Calculated properties

GGA-PBEsol run on TiNa₂TeO₆ [No. 146], biaxial ε_∥ = -1.6%, (0001) plane finished: volume = 12.2 Å³/atom